Computed values

According to Boltzmann equation in r²SCAN, MgBeTe2 [I-42d] has a ratio of κ$_{L}$ in the most conductive direction to that in the least conductive at 300 K (Boltzmann transport, r²SCAN) of 1.15, a lowest principal lattice thermal conductivity at 300 K from the phonon Boltzmann equation with r2SCAN force constants of 14.56 W m-1 K-1, a mean fractional phonon linewidth ⟨Γ/ω⟩ at T = 300 K from r²SCAN of 0.5 % and a directionally averaged lattice thermal conductivity κ$_{L}$ at 300 K from the r2SCAN phonon BTE of 15.98 W m-1 K-1.
According to linear response in r²SCAN, rhombohedral Pd2 Y3 [R$\bar{3}$, rhombohedral] has an electron-phonon coupling parameter λ$_{el}$-ph of 0.71.